DFT results

Task: estimate the r2SCAN result for Y2BiO2 (#139).
Answer: electrons per atom (filled shells, Y 4d) 1.4, band centre from the Fermi level (filled shells, Y 4d) -4.52 eV, electrons per atom (filled shells, Bi 6s) 1.8, band centre from the Fermi level (filled shells, Bi 6s) -10.66 eV, electrons per atom (filled shells, Bi 6p) 3.8 and band centre from the Fermi level (filled shells, Bi 6p) -2.03 eV

Q: What does r²SCAN+U give for Rb4Np3PuO12 (C2/m)?
A: The electrons per atom (filled shells, Rb 4p) is 5.9, the band centre from the valence band top (filled shells, Rb 4p) is -9.71 eV, the electrons per atom (filled shells, Np 6d) is 1.6, the band centre from the valence band top (filled shells, Np 6d) is -3.67 eV, the electrons per atom (filled shells, Np 5f) is 3.6 and the band centre from the valence band top (filled shells, Np 5f) is -1.79 eV.